DFT results

Task: estimate the r2SCAN+U and HSE06 result for V2In2O7 (#8).
Answer: elastic modulus c44 51.0 GPa, elastic modulus c55 54.6 GPa, elastic modulus c66 48.3 GPa, elastic modulus c15 -2.0 GPa, elastic modulus c25 21.2 GPa and elastic modulus c35 -1.3 GPa

Task: estimate the r²SCAN result for AgNd3SiS7 (#173).
Answer: elastic modulus c11 118 GPa, elastic modulus c12 40.7 GPa, elastic modulus c13 50.7 GPa, elastic modulus c33 125 GPa and elastic modulus c44 35.6 GPa